When thermal ALD of Ru on Ru(0001) using Ru(MeCp)2 followed by (CH3)3CNH2 (doses: 10 Pa for 2 s then 100 Pa for 10 s, with 5 s purges) is calculated with a mean-field microkinetic model on RPBE//rev-vdW-DF2 (worse than guessing on published processes) (remark: this model missed its lab check; the model has no sink for the precursor's carbon, so any that stays limits growth; no growth of Ru, with solid C favoured; that may be false, as this functional puts deposition too far uphill), the net growth per cycle of ruthenium at a deposition temperature of 300 °C is 0.00 atoms/nm² and the net growth per cycle of ruthenium at a deposition temperature of 400 °C is 0.00 atoms/nm².
We ran a mean-field microkinetic model on optB88-vdW//rev-vdW-DF2 (worse than guessing on published processes) on thermal atomic layer deposition of RuSi from sequential pulses of Ru(CO)5 and then Si3H8 on the Ru/Si-terminated (110) surface of CsCl-type RuSi (doses: 10 Pa for 2 s then 100 Pa for 10 s, with 5 s purges) (remark: this model missed its lab check; growth from the precursor alone may be false; the model has no sink for the precursor's carbon, so any that stays limits growth; unlimited, CVD-like growth from an endless supply of gas, off the film's composition, with solid C favoured) and found that its net growth per cycle of ruthenium at a deposition temperature of 100 °C is 1.5 atoms/nm², its net growth per cycle of silicon at a deposition temperature of 100 °C is 2.3 atoms/nm², its net growth per cycle of ruthenium at a deposition temperature of 200 °C is 390 atoms/nm², its net growth per cycle of silicon at a deposition temperature of 200 °C is 590 atoms/nm², its net growth per cycle of ruthenium at a deposition temperature of 400 °C is 130000 atoms/nm² and its net growth per cycle of silicon at a deposition temperature of 400 °C is 200000 atoms/nm².